DFT results

Within r2SCAN+rVV10, rhombohedral Lu2PtC (No. 166) is found to have a volumetric mass density of 13.00 g/cc, a formation energy ΔE_cp relative to the most competing phases of 151 meV per atom, a cohesion energy of 6.55 eV/atom and a N(E_F) of 0.02 per eV per atom. monoclinic ordered W0.875Mo0.125Te2 (No. 6) was studied in HSE, where its volumetric mass density equals 8.23 g/cc and its formation energy ΔE_cp relative to the most competing phases equals 0 meV per atom. tetragonal Li3Nd2BiTe2O12 (No. 142) was studied in r²SCAN, where its volumetric mass density equals 6.43 g/cc and its formation energy ΔE_cp relative to the most competing phases equals -2 meV per atom. CaTh4P5 (I4/m) was studied in r²SCAN, where its volumetric mass density equals 7.39 g/cc, its formation energy ΔE_cp relative to the most competing phases equals 7 meV per atom, its cohesion energy equals 5.98 eV/atom and its N(E_F) equals 0.42 per eV per atom. triclinic Zr11VO24 (No. 1) was studied in r2SCAN+U, where its volumetric mass density equals 5.67 g/cc and its formation energy ΔE_cp relative to the most competing phases equals 21 meV per atom. In the lab, SiO2 (P3221) shows a density of 2.649 g/cm³ (low-temperature quartz) and a cohesive energy of 6.3861 eV per atom (α-quartz, 0 K). Within r²SCAN, low quartz (SiO2) is found to have a volumetric mass density of 2.63 g/cc and a cohesion energy of 6.47 eV/atom. Within r²SCAN, rhombohedral FeInSn2O6 (No. 146) is found to have a volumetric mass density of 6.70 g/cc, a formation energy ΔE_cp relative to the most competing phases of 192 meV per atom, a cohesion energy of 4.60 eV/atom and a N(E_F) of 0.21 per eV per atom. Within r²SCAN, orthorhombic Co2NiInSn2 (No. 65) is found to have a volumetric mass density of 8.54 g/cc, a cohesion energy of 3.90 eV/atom and a N(E_F) of 0.337 per eV per atom.